Computed values

When tetragonal ordered In0.5Ga0.5As in No. 122 is calculated with r2SCAN, the average volume per atom is 25.4 Å³/atom. When TaTe2 in P-62c is calculated with r²SCAN+rVV10, the sliding energy barrier is 0.43 meV/Å^2 and the barrier height for layer gliding (at the higher-barrier gap where there are two) is 0.43 meV/Å^2. We ran r2SCAN on orthorhombic La3Si in No. 63 and found that its bulk modulus is 36 GPa. When monoclinic LiZn10GaGe8Se16S12 in No. 5 is calculated with r²SCAN+rVV10, the average volume per atom is 23.2 Å³/atom. We ran r2SCAN on trigonal Au4Ga3Sn3 in No. 156 and found that its crystal density is 10.45 g cm⁻³, its formation energy ΔE_cp relative to the most competing phases is 15 meV per atom, its cohesive energy is 3.33 eV atom⁻¹ and its density of states at the Fermi energy is 0.33 per eV per atom. When trigonal La2YO3 in No. 164 is calculated with r²SCAN+rVV10, the formation energy is -3.16 eV atom⁻¹. We ran r2SCAN on Ti2ZnO in Cmcm and found that its shear modulus is 86 GPa and its Young's modulus is 218 GPa. When tetragonal TaNb2Bi in No. 129 is calculated with r²SCAN+rVV10, the shear modulus is 30 GPa and the Young's modulus is 79 GPa. When the (001) face of monoclinic Ni6Cu12O in No. 11 is calculated with r2SCAN, the γ_surf is 0.75 J/m². When the (110) face of monoclinic FeSb8(BF4)7F36 in No. 6 is calculated with r²SCAN+rVV10, the γ_surf is 0.12 J/m². When cubic CrSe2 in No. 227 is calculated with r²SCAN+rVV10, for its lowest face, the γ_s is 0.58 J/m² and the WF is 5.68 eV. When orthorhombic In24GeBi22Te in No. 25 is calculated with r²SCAN+rVV10, the average volume per atom is 30.3 Å³/atom. We ran r²SCAN+rVV10 on rhombohedral RePt3 in No. 166 and found that its crystal density is 21.49 g cm⁻³, its formation energy ΔE_cp relative to the most competing phases is 56 meV per atom, its cohesive energy is 6.68 eV atom⁻¹ and its density of states at the Fermi energy is 1.02 per eV per atom. When tetragonal IrCuZn6 in No. 123 is calculated with r2SCAN, the theoretical band gap is 0.00 eV. When orthorhombic Lu2Mg2O5 in No. 63 is calculated with r2SCAN, the bulk modulus is 155 GPa. We ran r2SCAN on AgVMoTeO8 in C2 and found that its bulk modulus is 49 GPa. When the (100) face of cubic Sc2Ge2O7 in No. 227 is calculated with r2SCAN, the γ_surf is 2.12 J/m². We ran r²SCAN+rVV10 on orthorhombic SrHf4N6 in No. 63 and found that its crystal density is 10.32 g cm⁻³, its formation energy ΔE_cp relative to the most competing phases is -41 meV per atom and its cohesive energy is 7.12 eV atom⁻¹. When tetragonal Pt6Si2As in No. 139 is calculated with r2SCAN, the average volume per atom is 16.1 Å³/atom. We ran r²SCAN+rVV10 on the (110) face of orthorhombic Mg2HgTe3 in No. 36 and found that its γ_surf is 0.33 J/m². When tetragonal CsAuTlIn3 in No. 129 is calculated with r²SCAN+rVV10, the shear modulus is 10 GPa and the Young's modulus is 27 GPa. When the (30-31) face of hexagonal MgHf3B8 in No. 191 is calculated with r2SCAN, the γ_surf is 3.07 J/m². We ran r2SCAN on the (001) face of orthorhombic Sr3NiCu2 in No. 62 (spin polarization neglected) and found that its γ_surf is 0.64 J/m². When the (110) face of tetragonal Ba2GaHfO5F in No. 107 is calculated with r2SCAN, the γ_surf is 1.11 J/m². We ran r2SCAN on the (100) face of cubic Ba4Al6O12Te in No. 217 and found that its γ_surf is 1.36 J/m². We ran r²SCAN+rVV10 on rhombohedral KGaBr4 in No. 161 and found that its crystal density is 3.58 g cm⁻³, its formation energy ΔE_cp relative to the most competing phases is -84 meV per atom and its cohesive energy is 3.00 eV atom⁻¹. When monoclinic Cu3HfTa3O11 in No. 15 is calculated with r²SCAN+U, the theoretical E_g^dir is 2.10 eV. When rhombohedral Sc2CCl2 in No. 166 is calculated with r²SCAN+rVV10, the net spin moment is 0.00 μB per atom. When the (101) face of monoclinic Li2Sr3Al2ON4 in No. 14 is calculated with r2SCAN, the IP is 2.94 eV. When tetragonal CuZn2AlTe4 in No. 121 is calculated with r2SCAN, the high-frequency dielectric constant ε_∞ (r2SCAN) is 8.23. We ran r2SCAN on the (01-15) face of rhombohedral AlRhF6 in No. 148 (remark: may be polar) and found that its γ_surf is 1.41 J/m². We ran the study of adsorption in HSE06 (starting from r²SCAN's structures) on the (11-20) face of rhombohedral LiCa3CoO6 in No. 167 and found that its adsorption energy E_ads of H at the HSE06 level is -2.58 eV.